Cd4S3Se (11-20) surface in P3m1, 8.5 Å thick; DFT (PBE); ionization potential: 6.04 eV
MnP-type vanadium arsenide (001) surface, 9.4 Å thick; DFT (PBE); mean distance to the nearest neighbour: 2.450 Å; distance between the film's outermost nuclei: 8.816 Å; shortest distance between two atoms: 2.409 Å